## Cs2SnSe2S (space group C2/m, no. 12)
r²SCAN+rVV10 results
absolute ratio of negative- to positive-Grüneisen mode contributions to thermal expansion at 300 K, calculated with r²SCAN: 3 %

## TaNiAl (space group Imma)
r2SCAN results
remark: the magnetic order is undecided
net magnetic moment μ: 0.11 μB per atom

## CsLaCdTe3 (space group Cmcm)
r2SCAN results
modulus of elasticity in shear: 9 GPa
tensile modulus: 23 GPa

## Ba8Zn4TaW3O24 (space group Pm-3m), neutral O vacancy
r2SCAN results
ΔM_tot per vacancy: 0.00 μB

## RhSbSe (space group P213, no. 198)
r2SCAN results
D_calc: 8.36 g/cc
energy relative to competing phases: -126 meV/atom
atomisation energy per atom: 4.13 eV atom⁻¹
experiment: density 8.56 g/cm³ (pyrite type, 298 K, ordered, X-ray density)

## SrY2Ga2O5S2 (space group I4/mmm, no. 139), start: r²SCAN
GW (G₀W₀@r²SCAN) results
theoretical Eg: 4.12 eV

## (01-11) indium tellurate surface (space group P321, no. 150)
r²SCAN+rVV10 results
remark: may be polar
surface energy γ: 1.55 J m-2

## SrCu2GeS4 (space group I-42m)
the study of doping limits (r²SCAN, against HSE06's band edges) results
n-type dopability limit below the conduction-band minimum (CBM): 1.39 eV